First-principles data

Compound; Space group; Theory; Result
monoclinic SnGe2SiO8; C2; HSE06@PBE; calculated electronic band gap 4.81 eV
orthorhombic molybdenum tetraboride (MoB4); Immm; MACE-MPA-0 (machine-learned potential); ΔH_f -0.18 eV atom⁻¹